Computed values

## amorphous Al2O3 surface with OH at an areal density of 7.2 nm⁻², surface O atom (bonded to 3 Al; 2.8 Å below the surface's top heavy atom; O-Al 1.76 to 1.85 Å; one of 6 alike)
PBEsol ΔSCF on r2SCAN+rVV10 geometries results
remark: one small patch, and a learned potential made the glass; the surface is metastable, as it has a lower form
O 1s XPS binding energy on the vacuum scale with single-line experimental calibration: 536.76 eV
EB(O 1s) − EB(substrate O 1s): 0.72 eV

## rock-salt MgO supercell with 3 of its 16 Mg atoms replaced by Be, lowest arrangement found, stress-free
LDA results
remark: not checked against measurements
total energy referenced to 0.812 NaCl-type MgO plus 0.188 wurtzite-type BeO: 234.5 meV per formula unit